DFT results

- delafossite AgRhO2 [R-3m], (11-20) facet, film 6.2 angstroms in thickness: SCAN (remark: doubtful: it includes the strain energy of another functional's geometry) surface energy σ 1.53 J m-2
- W, (111) facet, film 7.4 angstroms in thickness: DFT-r2SCAN (remark: doubtful: it includes the strain energy of another functional's geometry) surface energy σ 3.96 J m-2 [experimental value: W (bcc, Im-3m): mean surface energy = 2.8 J/m²]
- AlN, (10-10) facet, film 13.5 angstroms in thickness: PET-OMat-S (machine-learned potential) surface energy σ 2.16 J m-2
- TiCu2 [Cmcm], (001) facet, film 4.4 angstroms in thickness: DFT (LDA) (remark: doubtful: this method may have relaxed the cell to another structure than the given one) surface energy σ 1.96 J m-2
- rocksalt LiBr [Fm-3m], (001) facet, film 10.8 angstroms in thickness: DFT (LDA) surface energy σ 0.21 J m-2
- Ga3AsSb2 [P3m1], (11-20) facet, film 4.2 angstroms in thickness: DFT-PBE (remark: doubtful: it includes the strain energy of another functional's geometry) surface energy σ 0.37 J m-2
- orthorhombic tridymite (SiO2) [C222_1], (110) facet, film 4.4 angstroms in thickness: DFT-PBEsol (remark: doubtful: it includes the strain energy of another functional's geometry) surface energy σ 0.56 J m-2 [experimental value: SiO2 (amorphous): mean surface energy = 0.259 J/m² (296 K, heat of solution)]
- WSiC2 [P6_3mc], (11-20) facet, film 7.7 angstroms in thickness: DFT-PBEsol surface energy σ 2.19 J m-2
- ordered Hg0.4Zn0.6S [R3m], (11-20) facet, film 3.9 angstroms in thickness: rev-vdW-DF2 (remark: doubtful: it includes the strain energy of another functional's geometry) surface energy σ 0.35 J m-2
- HfZrO4 [I41/a], (110) surface, 7.1 Å film: DFT-PBE (remark: doubtful: it includes the strain energy of another functional's geometry) surface energy σ 1.01 J m-2
- In3PAsSb [Imm2], (100) facet, film 10.9 angstroms in thickness: DFT-PBE (remark: doubtful: it includes the strain energy of another functional's geometry) surface energy σ 0.42 J m-2
- L12 AuCu3 [Pm-3m], (111) surface, 4.3 Å film: revPBE (remark: doubtful: the k-mesh, or the interpolation on it, may be too coarse) surface energy σ 1.24 J m-2
- HfPtSi [Pnma], (001) facet, film 11.3 angstroms in thickness: revPBE (remark: doubtful: it includes the strain energy of another functional's geometry) surface energy σ 2.14 J m-2
- rocksalt ZrN, (110) facet, film 11.4 angstroms in thickness: PET-OMAD-S (machine-learned potential) surface energy σ 2.84 J m-2
- CoNiSi [Pnma], (100) facet, film 9.8 angstroms in thickness: SevenNet-l3i5 (machine-learned potential) surface energy σ 1.94 J m-2
- chalcopyrite CuInSe2 [I-42d], (110) facet, film 4.2 angstroms in thickness: CHGNet 0.3.0 (machine-learned potential) surface energy σ 0.18 J m-2
- Mg2CdZnO4 [P4mm], (110) facet, film 11.1 angstroms in thickness: MACE-MPA-0 (machine-learned potential) surface energy σ 0.50 J m-2
- KLaHf2O6 [I-42m], (100) facet, film 8.5 angstroms in thickness: SevenNet-0 (machine-learned potential) surface energy σ 1.04 J m-2
- pseudobrookite MgTi2O5, (001) facet, film 10.1 angstroms in thickness: rigid-ion Morse (force field) surface energy σ 1.41 J m-2
- TiTaRu2 [P4/mmm], (110) facet, film 8.7 angstroms in thickness: DFT-PBEsol surface energy σ 2.54 J m-2
- ScZr2C3 [I4/mmm], (001) surface, 20.8 Å film: DFT (LDA) surface energy σ 2.03 J m-2
- In6SbAs2P3 [P31m], (10-10) facet, film 19.5 angstroms in thickness: revPBE+D3(BJ) (remark: doubtful: it includes the strain energy of another functional's geometry) surface energy σ 0.74 J m-2
- NbH [I4/mmm], (001) facet, film 9.8 angstroms in thickness: DFT (LDA) (remark: doubtful: it includes the strain energy of another functional's geometry) surface energy σ 2.94 J m-2
- MgS2 [R-3m], (11-20) facet, film 4.0 angstroms in thickness: PET-OMAD-S (machine-learned potential) surface energy σ 0.54 J m-2
- vacancy-ordered double perovskite Cs2SnBr6, (111) facet, film 6.2 angstroms in thickness: DFT-PBEsol surface energy σ 0.07 J m-2
- BeCdHgSe3 [P3m1], (11-20) surface, 6.1 Å film: PET-MAD-S 1.6 (machine-learned potential) surface energy σ 0.24 J m-2
- PtPb4 [P4/nbm], (100) surface, 13.4 Å film: DFT-PBEsol surface energy σ 0.67 J m-2
- FeB-type HfSi [Pnma], (100) surface, 13.7 Å film: rev-vdW-DF2 (remark: doubtful: it includes the strain energy of another functional's geometry) surface energy σ 2.76 J m-2
- KCl, (001) facet, film 9.4 angstroms in thickness: DFT-PBEsol surface energy σ 0.13 J m-2 [experimental value: surface energy = 0.11 J/m² (single crystal, (001) face, 298 K, in air, cleavage)]
- Gd2O2Se [I4/mmm], (101) facet, film 10.9 angstroms in thickness: MACE-MPA-0 (machine-learned potential) surface energy σ 0.91 J m-2
- brookite TiO2 [Pbca], (010) surface, 4.6 Å film: DFT-PBE surface energy σ 0.59 J m-2 [experimental value: TiO2 (brookite, Pbca): mean surface energy = 1 J/m² (calorimetry)]
- ordered Zr0.5Ti0.5N [Pmmn], (100) facet, film 6.2 angstroms in thickness: PET-OMat-S (machine-learned potential) surface energy σ 2.05 J m-2